Formula  Space group  Case  Functional  Result
YHfP2  R-3m  -  PBEsol  bulk modulus 121 GPa
Y2Pd2Ga  P4/mbm, #127  (100)-oriented surface, 11.2-Å-thick slab  HISS  computed band gap 0.00 eV